1. Nd3Si2S8Br (space group C2/c): hybrid DFT (HSE06) electronic permittivity 5.44, refractive index 2.33, birefringence 0.064, reflectance below the gap 0.160, electronic polarisability 47.1 Å³ per formula unit
2. triclinic Na4PuO4(OH)3·2H2O (space group P-1): r2SCAN and HSE06 electronic permittivity 2.46, ionic permittivity 2.97, refractive index 1.57, birefringence 0.056, reflectance below the gap 0.049, electronic polarisability 17.8 Å³ per formula unit
3. rhombohedral SrLaPS (space group R3m): r2SCAN and r2SCAN+rVV10 electronic permittivity 7.20, ionic permittivity 11.6, refractive index 2.68, birefringence 0.207, reflectance below the gap 0.209, electronic polarisability 17.9 Å³ per formula unit
4. hexagonal La3ZnAlS7 (space group P63): DFT (r2SCAN) electronic permittivity 6.14, ionic permittivity 9.23, refractive index 2.48, birefringence 0.092, reflectance below the gap 0.180, electronic polarisability 42.2 Å³ per formula unit
5. monoclinic Ge2OF5 (space group C2/m): DFT (r2SCAN) electronic permittivity 2.83, ionic permittivity 35.0, refractive index 1.68, birefringence 0.053, reflectance below the gap 0.065, electronic polarisability 8.25 Å³ per formula unit
6. orthorhombic AgBiSnS4 (space group Imma): hybrid DFT (HSE06) electronic permittivity 8.05, refractive index 2.84, birefringence 0.100, reflectance below the gap 0.229, electronic polarisability 28.4 Å³ per formula unit
7. SnOF2 (space group Pca21): hybrid DFT (HSE06) electronic permittivity 2.83, refractive index 1.68, birefringence 0.121, reflectance below the gap 0.065, electronic polarisability 4.52 Å³ per formula unit
8. trigonal SrRu2O6 (space group P-31m): PBEsol+U electronic permittivity 8.13, ionic permittivity 10.7, refractive index 2.85, birefringence 1.171, reflectance below the gap 0.231, electronic polarisability 20.6 Å³ per formula unit
9. trigonal SrZrTeO6 (space group P-31c): DFT (r2SCAN) electronic permittivity 3.41, ionic permittivity 7.81, refractive index 1.85, birefringence 0.231, reflectance below the gap 0.089, electronic polarisability 14.2 Å³ per formula unit
10. Ca2Mn2O7 (space group P-1): hybrid DFT (HSE06) electronic permittivity 4.04, refractive index 2.01, birefringence 0.210, reflectance below the gap 0.113, electronic polarisability 16.8 Å³ per formula unit
11. Cs2KNiF6 (space group I4/mmm): r2SCAN+U and HSE06 electronic permittivity 2.36, ionic permittivity 3.76, refractive index 1.54, birefringence 0.020, reflectance below the gap 0.045, electronic polarisability 13.2 Å³ per formula unit
12. monoclinic AgAlTeS (space group Cc): hybrid DFT (HSE06) electronic permittivity 6.23, refractive index 2.50, birefringence 0.085, reflectance below the gap 0.183, electronic polarisability 15.3 Å³ per formula unit
13. rhombohedral NaNdS2 (space group R-3m): hybrid DFT (HSE06) electronic permittivity 4.76, refractive index 2.18, birefringence 0.256, reflectance below the gap 0.138, electronic polarisability 13.0 Å³ per formula unit
14. cubic RbY3F10 (space group Fm-3m): DFT (r2SCAN) electronic permittivity 2.38, ionic permittivity 5.93, refractive index 1.54, birefringence 0.000, reflectance below the gap 0.046, electronic polarisability 14.6 Å³ per formula unit
15. orthorhombic Sr2AlSbS5 (space group Cmc21): hybrid DFT (HSE06) electronic permittivity 5.90, refractive index 2.43, birefringence 0.263, reflectance below the gap 0.174, electronic polarisability 32.3 Å³ per formula unit
16. rhombohedral NiIn2SnO6 (space group R3): hybrid DFT (HSE06) electronic permittivity 4.20, refractive index 2.05, birefringence 0.046, reflectance below the gap 0.118, electronic polarisability 14.6 Å³ per formula unit
17. Y2Mn2O7 (space group Fd-3m): hybrid DFT (HSE06) electronic permittivity 6.14, refractive index 2.48, birefringence 0.000, reflectance below the gap 0.181, electronic polarisability 18.4 Å³ per formula unit
18. ZrTiO4 (space group P1): hybrid DFT (HSE06) electronic permittivity 5.09, refractive index 2.26, birefringence 0.128, reflectance below the gap 0.149, electronic polarisability 9.07 Å³ per formula unit [expt.: ZrTiO4 (Pbcn): refractive index = 2.2 (film, at 500 nm)]
19. monoclinic CaCoTeO6 (space group C2): r2SCAN+U and HSE06 electronic permittivity 4.34, ionic permittivity 6.18, refractive index 2.08, birefringence 0.450, reflectance below the gap 0.123, electronic polarisability 13.8 Å³ per formula unit
20. CuMg2(PO4)2 (space group P-1): hybrid DFT (HSE06) electronic permittivity 2.75, refractive index 1.66, birefringence 0.110, reflectance below the gap 0.061, electronic polarisability 12.6 Å³ per formula unit
21. monoclinic Ag2MgSiSe3S (space group Cm): DFT (r2SCAN) electronic permittivity 5.98, ionic permittivity 2.48, refractive index 2.45, birefringence 0.157, reflectance below the gap 0.176, electronic polarisability 28.9 Å³ per formula unit
22. monoclinic YVO3 (space group C2/c): r2SCAN+U and HSE06 electronic permittivity 4.69, ionic permittivity 12.9, refractive index 2.17, birefringence 0.062, reflectance below the gap 0.136, electronic polarisability 7.53 Å³ per formula unit
23. tetragonal BaBiF6 (space group P42/mcm): hybrid DFT (HSE06) electronic permittivity 2.49, refractive index 1.58, birefringence 0.030, reflectance below the gap 0.050, electronic polarisability 11.4 Å³ per formula unit
24. BaZrS3 (space group Pm-3m): r2SCAN and r2SCAN+rVV10 electronic permittivity 8.58, ionic permittivity 220, refractive index 2.93, birefringence 0.000, reflectance below the gap 0.241, electronic polarisability 21.6 Å³ per formula unit
25. tetragonal Ga2SiS (space group I-42d): DFT (r2SCAN) electronic permittivity 10.2, ionic permittivity 3.72, refractive index 3.20, birefringence 0.125, reflectance below the gap 0.274, electronic polarisability 15.5 Å³ per formula unit
26. tetragonal ZnRuSbO6 (space group P42nm): hybrid DFT (HSE06) electronic permittivity 6.11, refractive index 2.47, birefringence 0.202, reflectance below the gap 0.180, electronic polarisability 14.9 Å³ per formula unit
27. cubic NbRhGe (space group F-43m): hybrid DFT (HSE06) electronic permittivity 18.7, refractive index 4.32, birefringence 0.000, reflectance below the gap 0.389, electronic polarisability 10.7 Å³ per formula unit
28. monoclinic YCuSnS3 (space group P21/m): DFT (r2SCAN) electronic permittivity 8.10, ionic permittivity 12.6, refractive index 2.85, birefringence 0.094, reflectance below the gap 0.230, electronic polarisability 22.2 Å³ per formula unit
29. tetragonal Hf2ON2 (space group I4/mmm): DFT (r2SCAN) electronic permittivity 4.94, ionic permittivity 7.19, refractive index 2.22, birefringence 0.372, reflectance below the gap 0.144, electronic polarisability 11.7 Å³ per formula unit
30. monoclinic HfTiO4 (hafnium titanate) (space group P2/c): DFT (r2SCAN) electronic permittivity 5.46, ionic permittivity 22.8, refractive index 2.34, birefringence 0.153, reflectance below the gap 0.161, electronic polarisability 8.97 Å³ per formula unit [expt.: HfTiO4 (orthorhombic, Pbcn): refractive index = 2.2 (film, at 550 nm, annealed, XPS Hf:Ti 0.38:0.62)]
31. monoclinic AlVO4 (aluminum vanadate) (space group P2/c): hybrid DFT (HSE06) electronic permittivity 5.60, refractive index 2.37, birefringence 0.271, reflectance below the gap 0.165, electronic polarisability 7.89 Å³ per formula unit
32. vacancy-ordered double perovskite rubidium hexabromopalladate (space group Fm-3m): hybrid DFT (HSE06) electronic permittivity 4.38, refractive index 2.09, birefringence 0.000, reflectance below the gap 0.125, electronic polarisability 34.6 Å³ per formula unit